r2SCAN predicts that TaMo5HTe6I2 [P31] has a volume of 25.8 Å³/atom.
r2SCAN+rVV10 gives Bi$_{8}$Ge$_{6}$O$_{23}$ [P1] a bulk modulus of 63 GPa.
r2SCAN+rVV10 predicts that Cs$_{12}$Ag$_{5}$BiCuTa$_{5}$Te$_{24}$ [F222] has a formation energy of -0.74 eV/atom.
r2SCAN gives Pb$_{3}$ZnNb$_{2}$O$_{9}$ (PZN) [Cm] a density of 8.25 g/cm³, an energy above competing phases of 32 meV/atom and a cohesive energy of 5.31 eV/atom.
HSE06, as a correction to r2SCAN gives the (121) surface of NdGaO$_{3}$ (NGO) [Pnma] (against: InP) (remark: about 0.6 eV less on a face of like energy; 4f levels left out) an ionisation energy by HSE06 of 7.82 eV and an electron affinity by HSE06 of 2.27 eV.
r2SCAN gives ScHfPt$_{2}$ (211) [Fm$\bar{3}$m] a surface energy of 1.47 J/m2.
r2SCAN gives HfRhAs [P6$_{3}$mc] a formation energy of -1.02 eV/atom.
r2SCAN+rVV10 predicts that orthorhombic AIS has a shear modulus of 14 GPa and a Young's modulus of 38 GPa.
r2SCAN+rVV10, with faces that a learned potential relaxed and DFT didn't predicts that NaSiB$_{3}$ [R$\bar{3}$m] has a formation energy of a 5 nm particle, from slabs that a learned potential relaxed and DFT didn't of 0.010 eV per atom.
band alignment in G0W0 (on r2SCAN's bands) gives KNa$_{3}$Pt$_{4}$As$_{4}$S$_{8}$ (001) [P1] (against: InP) (remark: from the mean of two faces 0.4 eV apart) an ionisation energy by G0W0 of 5.52 eV, an electron affinity by G0W0 of 2.78 eV, a barrier for electrons from InP by G0W0 of 1.76 eV, a barrier for holes from InP by G0W0 of -0.47 eV and a limiting barrier from InP by G0W0 of -0.47 eV.
r2SCAN+rVV10 gives Er$_{2}$RhSi$_{3}$ [Fddd] a formation energy of -0.99 eV/atom.
an independent-particle absorption spectrum (r2SCAN, shifted to HSE06's gap) predicts that LiCuP$_{2}$N$_{4}$ [I$\bar{4}$] (gap: HSE06, wavelength: 589, thickness: 500) has a theoretical height of the onset of absorption above the band gap of 0.98 eV, a refractive index at 589 nm of 2.18 and a birefringence at 589 nm of 0.004.